Simulation summary

When the reaction Ru(tmm)(CO)3 → Ru(tmm)(CO)2* + CO (Ru(tmm)(CO)3 = tricarbonyl(trimethylenemethane)ruthenium) at a full inhibitor layer of (dimethylamino)trimethylsilane (bound by SiMe3(NMe2) + H* → SiC3H9* + C2H7N; 2.7 per nm²), less one molecule per cell, on amorphous Al2O3 with 7.2 OH per nm² (1.11 nm² cell, gas at 10 Pa) is calculated with transition-state theory on rev-vdW-DF2//r²SCAN+rVV10 (remark: not checked against measurements; one patch of a glass that a learned potential made; the slab has a lower form; with estimated vibrations), the Arrhenius activation energy of the surface reaction starting from the adsorbed state at 250 °C is 1.78 eV, the decadic logarithm of the rate coefficient in s⁻¹ for reaction out of the adsorbed state at 250 °C is -4.1, the base-10 logarithm of the reverse rate coefficient in s⁻¹ at 250 °C is 12.0 and the base-10 logarithm of the reactive sticking coefficient, 250 °C is -17.0.
When the point defect Cᵢ in AlN (charge 0, spin 1, about Cs symmetry, nucleus: Al with 4 N at 1.81 to 1.87 Å, 2.81 Å from the atom with the most spin) is calculated with r²SCAN on HSE06 geometries (remark: the ground state is unsure; the isotropic part lacks core polarization), the ²⁷Al Fermi contact coupling A_iso is 41.0 MHz and the axial part b of the aluminum-27 hyperfine interaction (A∥ = A_iso + 2b) is 3.80 MHz.
We ran HSE06 on r²SCAN geometries on the recoil ejection of O from the surface of α-cristobalite SiO2(101) with 4.9 single silanols per nm² (O atom 1.50 Å below the topmost atom, with 2 O-Si bonds to the surface, recoil along the outward surface normal, 1.63 nm² cell, 0 K) (remark: not checked against measurements) and found that its single-point removal energy of neutral O with no geometry optimization is 9.33 eV.
We ran r²SCAN+rVV10 on H2 adsorbed on amorphous Si3N4 with 4.3 NH2 and 4.3 NH per nm², carrying the product of Mo(CO)6 → Mo(CO)5* + CO (lateral cell area: 1.16 nm²) (remark: one patch of a glass that a learned potential made; the slab has a lower form) and found that its shift in the slab cell's dipole moment caused by adsorption (positive end towards vacuum counted as positive) is 0.00 e Å, its ZPE correction to E_ads is 0.06 eV and its harmonic adsorption entropy at 250 °C and 1 bar is -74 J/(mol K).
We ran RPBE//rev-vdW-DF2 on CHCHC adsorbed on the Mo/N-terminated (001) surface of β-Mo₂N (remark: the same calculation in rev-vdW-DF2 missed its lab check) and found that its energy of formation from CH₄(g) and H₂(g) is 4.37 eV.
When Ni5Al3 (space group Cmmm) (0.2 at.% excess Ni, with the a axis shorter than b) is calculated with r²SCAN + transition-state theory with r²SCAN vibrations (remark: this method missed its lab check on diffusion in compounds; a lower path may exist), the Ea of the net-transport (non-tracer) diffusivity of Al along b at 300 °C is 3.41 eV, the lg D of Al parallel to b at 100 °C, mass-transport diffusivity rather than tracer diffusivity, D in cm² s⁻¹ is -47.2, the lg D of Al parallel to b at 300 °C, mass-transport diffusivity rather than tracer diffusivity, D in cm² s⁻¹ is -31.1, the lg D of Al parallel to b at 400 °C, mass-transport diffusivity rather than tracer diffusivity, D in cm² s⁻¹ is -26.7, the frequency factor D0 of the aluminum net-transport diffusivity (not the tracer value), b-axis direction is 0.06 cm²/s and the activation volume of the non-tracer, net-transport diffusivity of Al in the [010] direction is 0.80 atomic volumes.
When RuZn₃ (space group I4/mmm) is calculated with rev-vdW-DF2 (remark: not checked against measurements), the Gibbs free energy of formation at 200 °C (harmonic approximation) is -0.104 eV/atom, the Gibbs free energy of formation at 300 °C (harmonic approximation) is -0.099 eV/atom and the Gibbs free energy of formation at 400 °C (harmonic approximation) is -0.095 eV/atom.
We ran LAK on r²SCAN geometries on an In atom (bonded to 5 O; 3.36 Å from the defect) at interstitial H (charge +1; as a hydroxyl; nearest metals Ga at 2.3 Å, In at 2.4 Å, Ga at 2.5 Å, Ga at 2.8 Å and In at 3.0 Å) in amorphous phase of In-Ga-Zn-O with 2:1:1 cation stoichiometry (remark: such values missed their lab check, which had only other elements; a learned potential made the glass) and found that its C_Q(¹¹⁵In) is 219 MHz.
When the reaction [TaO(OH)₃(H₂O)₂] + NO₃⁻ + H⁺ ⇌ [Ta(NO₃)(OH)₄(H₂O)] + H₂O in aqueous solution (ligand, in any protonation state: nitrate) is calculated with PBE0-D3(BJ)/SMD//B3LYP-D4 with 12 explicit outer waters (remark: not checked against measurements, and ωB97M-V/SMD's mean absolute error on binding constants is 1.8 log units), the logarithm of the equilibrium constant (log_10 K) at 25 °C is 2.5.
When an anatase cell of 8 TiO₂ units with lanthanum replacing 1 of the titanium atoms and 1 H in the interstices (relaxed to zero stress, lowest-energy configuration sampled, SG P1, axes as in ideal anatase, a ≤ b) is calculated with PBEsol (remark: not checked against measurements; the cell is polar, so this may be a frozen ferroelectric's response; includes local shifts around the defects), the ionic polarization calculated from formal charges is 6.8 μC/cm².
When polar orthorhombic (Pca21) Hf0.5Zr0.5O2 with Ge on 6.25% of the cation sites ((111) film at +2% biaxial strain, one quasi-random Hf15Zr15Ge2O64 cell) is calculated with r2SCAN (remark: not checked against measurements), the calculated band gap Eg (counting any defect levels) is 4.49 eV.
When the gas-phase reaction [MoH5]2 → 2 MoH5 is calculated with a collision-limit estimate on ωB97M-V//PBE0-D3(BJ) (remark: not checked against measurements; unsure, as CCSD(T) disagrees), the log10 of an upper bound on the high-pressure rate constant in s⁻¹ at 200 °C is -12.2, the log10 of an upper bound on the high-pressure rate constant in s⁻¹ at 300 °C is -6.7 and the log10 of an upper bound on the high-pressure rate constant in s⁻¹ at 400 °C is -2.9.
When HfO₂ (polar orthorhombic Pca2₁) doped with Ba on 3.12% of the cation sublattice and charge-balanced by vacancies on 1.56% of O sites ((111) film, equibiaxial strain +2%, one SQS realization, cell contents Hf₃₁BaO₆₃) is calculated with r²SCAN+rVV10, the crystal volume per cation-sublattice site is 34.19 Å^3, the mean displacement of the anions along the polar axis from the cubic fluorite positions is 0.268 Å and the average in-plane stress (positive = tensile, negative = compressive) is 6.4 GPa.
When MoO2Cl2 adsorbed on a full inhibitor layer of butanethiol (bound by BuSH → C4H9S* + ½ H2; 5.4 per nm²) on bare Pt(111) (1.67 nm² cell) is calculated with r²SCAN+rVV10 (remark: not checked against measurements), the energy of molecular adsorption, with negative values meaning bound is -0.59 eV.
We ran r²SCAN+rVV10 on MoS₂ (space group P6₃/mmc) (2H, tensile loading ∥ [21̄1̄0], uniaxial stress state) and found that its bond distance r_Mo–S (bond with the largest elongation, ε_tensile = 12.5%) is 2.478 Å and its bond distance r_Mo–S (bond with the largest elongation, ε_tensile = 15%) is 2.492 Å.
We ran r²SCAN+rVV10 on the reaction Si3H8(g) → SiH(SiH3)2* + H* (dissociative adsorption) at the two atoms of one dimer (bare Ge and bare Ge) on otherwise hydrogen-covered germanium (001)-(2×1) surface (2.56 nm² slab cell) and found that its difference in zero-point energy between the transition state and the adsorbed state is -0.03 eV, its ZPE(TS) − ZPE(separated reactants) is -0.02 eV, its change in zero-point energy on adsorption, before reaction is 0.01 eV and its zero-point vibrational contribution to the energy of reaction, with the separated reactants as the zero of energy and the product as the final state is 0.03 eV.
When Nb-doped polar orthorhombic (Pca2_1) ZrO₂ with Nb on 12.5% of the cation sites and compensating vacancies on 3.12% of the cation sites (zero external stress, one special quasi-random Zr₂₇Nb₄O₆₄ cell, domain-wall-free switching with interchange of the spacer and polar layers) is calculated with r2SCAN (remark: not checked against measurements), the barrier height for polarization switching is 36.7 meV per formula unit, the energy difference between the reversed and initial states at fixed dopant positions is 11.5 meV per formula unit and the Psp (half the switching charge along c) is 52.5 μC/cm².
When an F atom (in F5Mo; bonded to Mo, and to Hf of the surface; one of 2 alike) of reacted MoF6 (split into F5Mo (on Hf and O) and F (on Hf)) on clean m-HfO₂(1̄11) (surface concentration Γ = 0.76 nm⁻²) is calculated with HSE06 ΔSCF on r²SCAN+rVV10 geometries (remark: its lab check passed, but had no case like this; other products may be lower), the F 1s BE (vs. E_vac of the adsorbate-free surface, one-point calibration to experiment) is 690.69 eV.
We ran HSE06 on r²SCAN geometries on the 6 Ga atoms in amorphous In-Ga-Zn oxide (In:Ga:Zn = 5:1:6) (defect-free, quenched sample 1) (remark: such values missed their lab check; a learned potential made the glass) and found that its ⁷¹Ga C_Q magnitude averaged over all sites is 19.4 MHz and its ⟨abs(C_Q)⟩ of ⁷¹Ga over the 5 sites with 4 Ga–O bonds each is 18.6 MHz.
When one tin atom incorporated on the titanium sublattice of Al₃Ti at 4.0 Å below the aluminum-terminated (110) face (optimized geometry has Sn off its nominal site) is calculated with BEEF-vdW on rescaled rev-vdW-DF2 geometries (remark: the same calculation in rev-vdW-DF2 missed its lab check on pure metals), the substitution energy referenced to solid α-Sn and solid Ti is 2.48 eV.
When the gas-phase dissociation SiH2(NEt2) → SiH2 + NEt2 is calculated with PBE0-D3(BJ)//ωB97X-D3(BJ) (remark: not checked against measurements), the 0 K bond dissociation energy is 3.02 eV.
We ran PBEsol on the Σ3 (110) twist grain boundary in CsCl-type IrAl (remark: not checked against measurements) and found that its work of separation (W_sep) is 3.36 J/m².
We ran PBE0-D3(BJ)//ωB97X-D3(BJ) on the gas-phase dissociative electron attachment e⁻ + SnMe3I → SnMe2I⁻ + CH3 (remark: not checked against measurements) and found that its 0 K thermochemical limit for the reaction is 0.45 eV.
We ran ωB97M-V//ωB97X-D3(BJ) on the gas-phase dissociative electron attachment e⁻ + MoCp(OH) → MoCp + OH⁻ (remark: not checked against measurements) and found that its 0 K thermochemical limit for the reaction is 3.64 eV.